When cerussite (lead carbonate) (space group Pnma, #62) (species: CO2) is calculated with r2SCAN+rVV10, the decomposition energy per CO2 released is 1.18 eV per molecule and the mass of CO2 liberated in step 1 per unit mass of starting material is 8.2 %.